Computed values

Q: What does r2SCAN give for a Zn atom (bonded to 4 O; 3.67 Å from the defect) at interstitial H (charge -1; as H on metal; nearest metals Ga at 1.6 Å, Ga at 2.0 Å, Ga at 2.8 Å, Zn at 3.3 Å and In at 3.4 Å) in low-density amorphous InGaZnO4 (4.75 g/cm³) (remark: not checked against measurements; a learned potential made the glass; usually not the lowest form at this charge; without the cell's charged background, about 0.2 eV higher per unit of positive charge; with the core hole its sign may differ)?
A: The initial-state chemical shift of the Zn 1s binding energy from its mean in the defect-free film is -0.24 eV and the Zn 1s BE shift (initial state only, same atom, defective minus pristine) is -0.06 eV.

Q: What does r2SCAN give for a Zn atom (bonded to 4 O; 2.43 Å from the defect) at an O vacancy holding two H (charge +2; as one H on metal and a hydroxyl; the missing O was bonded to 1 In and 3 Zn; nearest metals Zn at 2.0 Å, Zn at 2.3 Å, Zn at 2.4 Å, In at 2.4 Å and Zn at 3.2 Å) in amorphous InZnO_x (In/Zn = 1/3) (remark: not checked against measurements; a learned potential made the glass; without the cell's charged background, about 0.2 eV higher per unit of positive charge; with the core hole its sign may differ)?
A: The initial-state chemical shift of the Zn 1s binding energy from its mean in the defect-free film is 0.07 eV and the Zn 1s BE shift (initial state only, same atom, defective minus pristine) is 0.24 eV.

Q: What does r2SCAN give for a Zn atom (bonded to 4 O; 4.00 Å from the defect) at an O vacancy holding two H (charge 0; as two H on metals; the missing O was bonded to 2 Ga and 1 Zn; nearest metals Ga at 1.8 Å, Zn at 2.0 Å, Zn at 2.5 Å, Zn at 2.6 Å and Zn at 3.5 Å) in amorphous GaZnO_x (Ga/Zn = 1/2) (remark: not checked against measurements; a learned potential made the glass; includes a lasting rearrangement of the glass; with the core hole its sign may differ)?
A: The initial-state chemical shift of the Zn 1s binding energy from its mean in the defect-free film is -0.36 eV and the Zn 1s BE shift (initial state only, same atom, defective minus pristine) is -0.64 eV.

Task: estimate the r2SCAN result for a Zn atom (bonded to 4 O; 2.82 Å from the defect) at interstitial H (charge -1; as a hydroxyl; nearest metals In at 2.5 Å, In at 2.6 Å, In at 2.8 Å, Zn at 2.8 Å and Ga at 3.0 Å) in amorphous In-Ga-Zn oxide (In:Ga:Zn = 1:1:2) (remark: not checked against measurements; a learned potential made the glass; metals trap two of the electrons, and in HSE06 such forms are almost never as stable as charge +1; includes a lasting rearrangement of the glass; without the cell's charged background, about 0.2 eV higher per unit of positive charge; with the core hole its sign may differ).
Answer: initial-state chemical shift of the Zn 1s binding energy from its mean in the defect-free film -0.13 eV and Zn 1s BE shift (initial state only, same atom, defective minus pristine) -0.21 eV

Task: estimate the r2SCAN result for a Zn atom (neighbours O at 1.97, 1.99, 2.08 and 2.18 Å; H at 1.78 Å; nearest metal Zn at 2.82 Å; 1.78 Å from the defect) at interstitial H (charge -1; as H on metal; nearest metals Zn at 1.8 Å, In at 1.8 Å, Ga at 2.3 Å, Zn at 2.6 Å and In at 3.5 Å) in amorphous In-Ga-Zn oxide (In:Ga:Zn = 3:1:2) (remark: not checked against measurements; a learned potential made the glass; usually not the lowest form at this charge; without the cell's charged background, about 0.2 eV higher per unit of positive charge; with the core hole its sign may differ).
Answer: initial-state chemical shift of the Zn 1s binding energy from its mean in the defect-free film 0.41 eV and Zn 1s BE shift (initial state only, same atom, defective minus pristine) 0.18 eV

Task: estimate the r2SCAN result for a Zn atom (bonded to 4 O; 3.76 Å from the defect) at an O vacancy holding one H (charge +1; as H on metal; the missing O was bonded to 2 In and 1 Zn; nearest metals In at 2.0 Å, Zn at 2.1 Å, In at 2.2 Å, In at 3.1 Å and Zn at 3.7 Å) in amorphous InZnO_x (In/Zn = 1/1) (remark: not checked against measurements; a learned potential made the glass; without the cell's charged background, about 0.2 eV higher per unit of positive charge; with the core hole its sign may differ).
Answer: initial-state chemical shift of the Zn 1s binding energy from its mean in the defect-free film -0.23 eV and Zn 1s BE shift (initial state only, same atom, defective minus pristine) 0.01 eV

Task: estimate the r2SCAN result for a Zn atom (bonded to 5 O; 3.91 Å from the defect) at an O vacancy holding one H (charge -1; as H on metal; the missing O was bonded to 2 Ga and 2 Zn; nearest metals Ga at 1.3 Å, Zn at 1.8 Å, Zn at 2.0 Å, Zn at 3.1 Å and Ga at 3.6 Å) in In-Ga-Zn oxide (amorphous, 1:3:6 metal atomic ratio) (remark: not checked against measurements; a learned potential made the glass; metals trap two of the electrons, and in HSE06 such forms are almost never as stable as charge +1; includes a lasting rearrangement of the glass; without the cell's charged background, about 0.2 eV higher per unit of positive charge; with the core hole its sign may differ).
Answer: initial-state chemical shift of the Zn 1s binding energy from its mean in the defect-free film -0.13 eV and Zn 1s BE shift (initial state only, same atom, defective minus pristine) -0.08 eV

Task: estimate the r2SCAN result for a Zn atom (bonded to 4 O; 3.90 Å from the defect) (the lower in shift of 2 such) at interstitial H (charge -1; as H on metal; nearest metals Zn at 1.6 Å, Zn at 1.7 Å, Zn at 2.4 Å, Zn at 2.6 Å and Zn at 3.1 Å) in amorphous InZnO_x (In/Zn = 1/5) (remark: not checked against measurements; a learned potential made the glass; usually not the lowest form at this charge; without the cell's charged background, about 0.2 eV higher per unit of positive charge; with the core hole its sign may differ).
Answer: initial-state chemical shift of the Zn 1s binding energy from its mean in the defect-free film -0.10 eV and Zn 1s BE shift (initial state only, same atom, defective minus pristine) -0.17 eV